Calculated properties

* oxygen vacancy with 2 incorporated fluorine atoms near the interface of amorphous La2O3 on amorphous SiO2, at a depth of 0.5 Å in amorphous La2O3 from interface 1: r2SCAN meta-GGA (remark: one site in one model; shallow levels aren't counted) stable defect charge at E_F − E_V = 0, with E_V that of a-La2O3 0.00 e, stable charge state at the CBM of amorphous La2O3 -2 e
* V_O + H near the interface of a-La2O3 on a-HfO2, at a depth of 0.5 Å in amorphous HfO2 from interface 1: HISS (remark: one site in one model; shallow levels aren't counted; the passivant doesn't stay bonded at the defect; includes a wider rearrangement of the stack) stable defect charge at E_F − E_V = 0, with E_V that of a-La2O3 3 e, stable charge state at the CBM of amorphous La2O3 -1 e